Calculated properties

## α-quartz SiO2(0001) with a geminal silanol density of 9.7 × 10^14 OH/cm², etch step (*O)2Si(OH)2 + HF(g) → (*O)2SiF(OH) + H2O(g) (HF replacing OH, with a neighbouring group of the surface as the proton's relay), 1.44 nm^2 surface supercell
r2SCAN+rVV10 results
remark: this method missed its lab check on barriers; a lower path may exist
activation barrier (from the adsorbed state): 1.24 eV
transition-state energy (relative to the separated reactants): 0.66 eV
reverse barrier (from the adsorbed products): 1.18 eV

## a-Si3N4 with 4.3 NH2/nm² and 4.3 NH/nm², reaction Ge2H6 → Ge2H5* + H* (with the H going to the surface's N, opening one of the surface's Si-N bonds), simulation cell cross-section 1.16 nm²
HSE06-D3(BJ)//r2SCAN+rVV10 results
remark: r2SCAN+rVV10 missed its lab check on barriers; its edge-sharing tetrahedra may be unusually reactive; one patch of a glass that a learned potential made; the slab has a lower form
activation barrier (from the adsorbed state): 0.82 eV
transition-state energy (relative to the separated reactants): 0.16 eV

## clean strained-Si (001) surface (2×1, −3.0% in-plane strain), reaction SiH2Cl2(g) → SiH2Cl* + Cl* (dissociative adsorption; the two halves go to the two atoms of one dimer) at whichever two nearby dimer atoms give the lowest path (bare Si and bare Si), periodic surface cell, 2.22 nm²
RPBE//r2SCAN+rVV10 results
remark: r2SCAN+rVV10 missed its lab check on barriers
activation barrier (from the adsorbed state): 0.15 eV
transition-state energy (relative to the separated reactants): 0.26 eV
reverse barrier: 1.69 eV
overall barrier (largest rise from any state to a later one): 0.26 eV

## otherwise H-terminated Si(110), reaction CH3* + H* → CH4(g) (recombinative desorption) at two bonded surface atoms (Ge-CH3 and Ge-H), periodic surface cell, 1.25 nm²
RPBE//r2SCAN+rVV10 results
remark: r2SCAN+rVV10 missed its lab check on barriers
activation barrier (from the start of the path): 2.44 eV
reverse barrier (from the adsorbed products): 1.93 eV